Simulation summary

monoclinic Bi5Pb2Ba4 (P2/m, #10) was studied in SG4, where its density of states within about 0.4 eV of the Fermi level equals 0.517 states/eV per atom.